Pentakis(dimethylamido)tantalum adsorbed on a full inhibitor layer of acetylacetone (enol) (bound by Hacac → C5H7O2* + ½ H2; 2.7 per nm²), less one molecule per cell, on clean W(110) (1.48 nm² periodic slab model) was studied in r²SCAN+rVV10, where its shortest distance from the molecule's H to the surface's W equals 2.38 Å, its z-position of the precursor Ta relative to the top heavy atom of the undisturbed layer equals 2.6 Å and its adsorbate net charge from Bader analysis equals 0.01 e.